Simulation summary

free-standing ZrO$_{2}$ slab (parent phase: monoclinic P21/c, orientation: (011), cation layers: 16), bare | r2SCAN+rVV10 (remark: not checked against measurements) | effective coordination number in cation layer 7 (counted from the surface, mean of both faces) 6.7 | effective coordination number in cation layer 8 (counted from the surface, mean of both faces) 6.7
aluminum (100) surface, bare before adsorption, with 12.6 × 10¹⁴ F atoms/cm² adsorbed, reaction HF(g) → F(surface) + 1/2 H2(g), 1.27 nm² cell | rev-vdW-DF2//r2SCAN+rVV10 (remark: r2SCAN+rVV10 missed its lab check; a rebuilt layer, which a real surface needn't reach) | mean reaction energy (from zero up to this coverage) -1.91 eV
gas-phase reaction HfCl2(NMe2)2 → HfCl(NMe2)2 + Cl | PBE0-D3(BJ) (remark: not checked against measurements) | bond dissociation enthalpy at 298 K 521.5 kJ/mol | reaction entropy at 298 K and 1 bar 132 J/(mol K)
OH-terminated amorphous InGaZnO$_{4}$ (6.9 OH nm⁻²), C atom (bonded to 3 H and Al; C-Al 1.97 Å) of intact adsorbed AlMe3, coverage 0.86 per nm² | r2SCAN on r2SCAN+rVV10 geometries (remark: one small patch, and a learned potential made the glass; the surface is metastable, as it has a lower form; at best metastable, as a reacted form is lower) | Bader charge of C (ground state) -0.68 e | Bader charge of C (with the core hole, counting its charge) -1.32 e | adsorbate's gain of Bader electrons with the core hole (which overstates the charge transfer) 0.08
alpha-Al2O3 (space group R-3c), interstitial Si | G₀W₀@r2SCAN + r2SCAN relaxation energies (remark: a lower state may be missing; a charge may not be stable; an unsure finite-size correction; the host's gap may be too narrow; not converged with the cell's size; not checked against measurements) | transition level above valence band (-2/-4) 8.77 eV
polar o-ZrO$_{2}$ with 6.25% of the cations replaced by Er and 1.56% of the O sites left vacant as compensation, stress-free, one quasi-random Zr30Er2O63 cell, uniform polarization reversal through the tetragonal structure | r²SCAN (remark: not checked against measurements) | switching barrier 30.5 meV per formula unit | energy of the reversed state relative to the start, with the dopants left in place 12.3 meV per formula unit | spontaneous polarization (half the charge switched along c) 46.6 μC/cm²
Ir(111) with one fcc-bound O atom per four top-layer Ir atoms (2×2 periodicity), C atom (bonded to 3 H and C; one of 2 alike) of intact adsorbed acetone, coverage 0.98 per nm² | r2SCAN ΔSCF on r2SCAN+rVV10 geometries | core-level C 1s binding energy (from the Fermi level, calibrated to one measured line) 284.74 eV
gaseous MgH(OMe), name: hydrido(methoxo)magnesium | r2SCAN-D4//ωB97X-D3(BJ) (remark: not checked against measurements) | vertical ionization energy 9.22 eV | adiabatic ionization energy 8.97 eV | adiabatic electron affinity 0.36 eV | anion vertical detachment energy 0.89 eV
the gas-phase reaction GaMe2(tBu) → GaMe2 + tBu | a collision-limit estimate on ωB97M-V//PBE0-D3(BJ) (remark: not checked against measurements) | log10 of an upper bound on the high-pressure rate constant in s⁻¹ (200 °C) -10.3 | log10 of an upper bound on the high-pressure rate constant in s⁻¹ (300 °C) -5.2 | log10 of an upper bound on the high-pressure rate constant in s⁻¹ (400 °C) -1.6
monoclinic (P21/c) ZrO2 with Er on 12.5% of the cation sites and compensating vacancies on 3.12% of the O sites, stress-free, one quasi-random Zr28Er4O62 cell | r²SCAN (remark: not checked against measurements) | mean optical permittivity 4.69
hcp calcium metal (space group No. 194) | PBEsol + Boltzmann transport | phonon-limited resistivity at 673 K (along a) 19.8 μΩ cm | phonon-limited resistivity at 673 K (along c) 17.0 μΩ cm | phonon-limited resistivity at 673 K (averaged over directions) 18.8 μΩ cm
amorphous SiO$_{2}$ surface with an OH density of 4.1 nm⁻², reaction [CHO2]* + Ru(EtCp)2 → EtCp* + [CHO2]Ru(EtCp) (Ru(EtCp)2 = bis(ethylcyclopentadienyl)ruthenium) at a full inhibitor layer of HCOOH (bound by HCOOH + OH* → CHO2* + H2O; 4.1 per nm²), 1.45 nm² cell, gas at 10 Pa | transition-state theory on r2SCAN+rVV10 (remark: not checked against measurements; one patch of a glass that a learned potential made; the slab has a lower form; with estimated vibrations) | Arrhenius activation energy of desorption of the gaseous product (250 °C) 1.07 eV | log10 of the prefactor of desorption of the gaseous product in s⁻¹ (250 °C) 19.0 | log10 of the rate constant of desorption of the gaseous product in s⁻¹ (250 °C) 8.7
CH$_{3}$NH(ads) → CH$_{3}$(ads) + NH(ads) on NbSi$_{2}$(10-12) with Si termination | RPBE//rev-vdW-DF2 (remark: not checked against measurements; the surface itself rearranges) | reaction energy (each species adsorbed separately) -0.53 eV
ring-opening step cyclo[C(CH$_{2}$CH$_{3}$)(O)CHCHCHCH]* -> CH$_{3}$CH$_{2}$C(O)CHCHCHCH* on the Mo(110) surface | optB88-vdW//rev-vdW-DF2 (remark: not checked against measurements) | reaction energy (each species adsorbed separately) -0.38 eV
amorphous In-Zn-O with In:Zn = 1:3, O atom (bonded to 2 In and 2 Zn; 3.78 Å from the defect) at an O vacancy (charge 0; the missing O was bonded to 1 In and 3 Zn; nearest metals In at 1.7 Å, Zn at 1.8 Å, Zn at 1.9 Å, Zn at 2.3 Å and Zn at 3.4 Å) | HSE06 on r2SCAN geometries (remark: such values missed their lab check; a learned potential made the glass) | quadrupole coupling C_Q of ¹⁷O -1.97 MHz
clean C54-TiSi$_{2}$(001), surface Ti atom (bonded to 8 Si, and to C of the adsorbate; level with the adsorbate-free surface's top heavy atom) beside reacted octafluorocyclobutane (split into F (on Ti), C4F5 (on Ti) and 2 × F (on Si and Ti)), coverage 0.64 per nm² | RPBE ΔSCF on r2SCAN+rVV10 geometries (remark: its lab check passed, but had no case like this; the thin slab distorts; the surface is metastable, as it has a lower form; other products may be lower) | core-level Ti 2p3/2 binding-energy shift (relative to the substrate's own line) 0.51 eV
gas-phase reaction Ag(OH) → Ag + OH | PBE0-D3(BJ) (remark: not checked against measurements) | bond dissociation enthalpy at 298 K 218.0 kJ/mol | reaction entropy at 298 K and 1 bar 102 J/(mol K)
vapor-phase elimination of atomic O from VO$_{2}$ to give VO | PBE0-D3(BJ)//ωB97X-D3(BJ) (remark: not checked against measurements) | bond dissociation energy at 0 K 5.17 eV
the aqueous cleavage of the B-N bond of B(OH)2-NHSiH3 (a cluster model of SiBN) by HF2⁻, 3 further explicit waters, etchant at 1 mol/L, associative path | r2SCAN-D4/SMD//B3LYP-D4 (remark: this method missed its lab check) | Gibbs energy of the reactant complex relative to the separated reactants (25 °C) 13.3 kJ/mol | Gibbs energy of the first transition state relative to the separated reactants (B-F forms and H transfer, 25 °C) 61.7 kJ/mol | Gibbs energy of the first intermediate relative to the separated reactants (adduct, 25 °C) 33.9 kJ/mol | Gibbs energy of the second transition state relative to the separated reactants (2 H transfers, 25 °C) 46.4 kJ/mol | Gibbs energy of the second intermediate relative to the separated reactants (adduct, 25 °C) 1.2 kJ/mol | Gibbs energy of the third transition state relative to the separated reactants (B-N breaks, 25 °C) 19.2 kJ/mol
H-terminated Si(110), reaction SiH2(g) + H* → SiH3* (insertion in a surface bond) at a surface Si atom, 1.25 nm² cell | r2SCAN+rVV10 (remark: not checked against measurements; a structure isn't fully relaxed) | adsorption energy before reaction (negative if bound) -1.18 eV | reaction energy (from the separated reactants to the product) -2.89 eV
centrosymmetric orthorhombic (Pbcn) HfO$_{2}$ with Ba dopants on 3.12% of the metal sites and dopant-compensating vacancies on 1.56% of the O sites, clamped to the polar phase's (111) plane at +3% biaxial strain, in its own lowest orientation, one quasi-random Hf31BaO63 cell | HSE06 on r2SCAN+rVV10 geometries (remark: not checked against measurements) | energy relative to the polar Pca21 film -4.4 meV per formula unit
Cu$_{2}$Cd Laves phase (space group No. 194), r2SCAN structure | r2SCAN with spin–orbit coupling + Boltzmann transport with a constant mean free path (remark: the same calculation in r2SCAN missed its lab check) | ordinary weak-field Hall coefficient at 295 K (negative if electron-like) (field along a) -0.572 ×10⁻¹⁰ m³/C | ordinary weak-field Hall coefficient at 295 K (negative if electron-like) (field along c) -0.771 ×10⁻¹⁰ m³/C | ordinary weak-field Hall coefficient at 295 K (negative if electron-like) (averaged over directions) -0.638 ×10⁻¹⁰ m³/C
gas-phase reaction SnH3(NEtMe) → SnH3(NHMe) + C2H4 | transition-state theory on ωB97M(2)//PBE0-D3(BJ) (remark: not checked against measurements) | log10 of the high-pressure rate constant in s⁻¹ (200 °C) -15.8 | log10 of the high-pressure rate constant in s⁻¹ (300 °C) -10.7 | log10 of the high-pressure rate constant in s⁻¹ (400 °C) -7.1
gaseous AsH2(NMe2), name: (dimethylamino)arsine | ωB97M-V//ωB97X-D3(BJ) (remark: not checked against measurements) | vertical ionization energy 8.55 eV | adiabatic ionization energy 7.76 eV